First-principles data

monoclinic BiAgCa2Se4 (space group #10), neutral vacant calcium site (Va_Ca) (site 2 of 2), 32-atom simulation cell by DFT (r2SCAN) (remark: doubtful: the moment doesn't fit the electron count, so bands are partly filled on this k-mesh) -> net spin magnetic moment per cell 0.844 Bohr magnetons, maximum local spin moment 0.102 Bohr magnetons
tetragonal Al8NP7 (space group #115), neutral oxygen interstitial (O_i), 64-atom simulation cell by evGW0@r²SCAN -> calculated largest energy gap near the Fermi level 1.901 eV, calculated highest occupied to lowest unoccupied eigenvalue gap 1.901 eV
tetragonal IrYAsO (space group #129), rhodium on the iridium site (Rh_Ir), site fraction 1/8 by vdW-DF2 -> D(E) averaged from about 0.4 eV below to about 0.4 eV above E_F 0.410 states/eV per atom
trigonal Sn3Ge2Si3 (space group #156), neutral germanium interstitial (Ge_i), 32 atoms per supercell, pure elements as reference by r²SCAN+SOC (remark: doubtful: it includes the strain energy of another functional's geometry) -> defect formation enthalpy ΔH_f 3.13 eV
YLu3Si4 (space group Cm) by BLYP -> D(E) averaged from about 0.4 eV below to about 0.4 eV above E_F 0.509 states/eV per atom
rhombohedral LiK5As2 (space group #166) by WC -> ΔE_f -0.46 eV/atom
tetragonal AgLa3Mg2 (space group #123), gold on the silver site (Au_Ag), site fraction 1/4 by HSEsol -> D(E) averaged from about 0.4 eV below to about 0.4 eV above E_F 0.801 states/eV per atom
hexagonal Ga3RhSc2 (space group #194) by PET-OMat-S (machine-learned potential) -> bulk elastic modulus 105 GPa
Sc2Pd9Te (space group P4/mmm), Pt substituting for Pd (site 4 of 4), 11.1% Pt by SOGGA11 -> D(E) averaged from about 0.4 eV below to about 0.4 eV above E_F 0.666 states/eV per atom
orthorhombic Ga4InAs4Sb (space group #44), tellurium on the antimony site (Te_Sb), site fraction 1/5 by BEEF-vdW (remark: doubtful: it includes the strain energy of another functional's geometry) -> substitutional energy -0.31 eV
orthorhombic Sn2Cu3PdCo2 (space group #69) by HISS (remark: doubtful: it includes the strain energy of another functional's geometry) -> Co3Cu3Sn2–Pd3Cu3Sn2 mixing energy (Pmmm endmembers as reference) -19.23 meV atom⁻¹
tetragonal Zn3Au2Rh (space group #123) by AM05 -> D(E) averaged from about 0.4 eV below to about 0.4 eV above E_F 0.269 states/eV per atom
NaSrBO3 (space group P21/c), neutral B vacancy, 48-atom cell, from the pure elements by hybrid DFT (HSE06) (remark: doubtful: it includes the strain energy of another functional's geometry) -> defect formation enthalpy ΔH_f 10.85 eV
pyrochlore Pt2Tl2O7, cadmium on the thallium site (Cd_Tl), site fraction 1/8 by vdW-DF-C09 (remark: doubtful: it includes the strain energy of another functional's geometry) -> substitutional energy -0.27 eV
tetragonal HgCuAgGeS4 (space group #82), nickel on the copper site (Ni_Cu), site fraction 1/4 by hybrid DFT (HSE06) -> calculated largest energy gap near the Fermi level 0.683 eV, calculated highest occupied to lowest unoccupied eigenvalue gap 0.683 eV, net spin magnetic moment per cell 1 Bohr magnetons, maximum local spin moment 0.920 Bohr magnetons
monoclinic AgSr2 (space group #12), (001) facet, t_film = 7.5 Å by hybrid DFT (HSE06) -> calculated band-gap energy 0.00 eV